Calculated properties

## 2H-YCuO2 (P63/mmc), (10-10) surface
the study of adsorption in HSE06 (starting from r²SCAN's structures) results
ΔE_ads(CO) at the HSE06 level: -0.26 eV

## Ag2HgGeSe4 (001) (I-42m)
the study of adsorption in HSE06 (starting from r²SCAN+rVV10's structures) results
ΔE_ads(CO) at the HSE06 level: -0.10 eV

## Pt2Ga (610) (Pmma)
the study of adsorption in HSE06 (starting from r²SCAN's structures) results
ΔE_ads(CO) at the HSE06 level: -1.80 eV

## ZnTiNb2O8 (010) (C2/c)
the study of adsorption in HSE06 (starting from r²SCAN's structures) results
ΔE_ads(CO) at the HSE06 level: -0.31 eV